Simulation summary

With PBEsol on HSE06 geometries, we obtain for the Ti_Al-Ga_Al complex in wurtzite AlN in P63mc (charge state 0, total spin 1/2, approximate point group C1) an integrated spin density summed over all Al sites of 0.09 electrons, an integrated spin density summed over all Ga sites of 0.01 electrons, an integrated spin density summed over all N sites of 0.11 electrons and an integrated spin density summed over all Ti sites of 0.79 electrons.
Calculations on Ga on Al's site next to Mg on Al's site in θ-Al2O3 in C2/m (charge +1, spin 1, on the Al site with 4 O at a mean 1.77 Å and the Al site with 6 O at a mean 1.93 Å, about C1 symmetry) with DD-PBE0 on HSE06 geometries yield an integrated spin density summed over all Al sites of -0.03 electrons, an integrated spin density summed over all Ga sites of 0.00 electrons, an integrated spin density summed over all Mg sites of -0.01 electrons and an integrated spin density summed over all O sites of 2.03 electrons.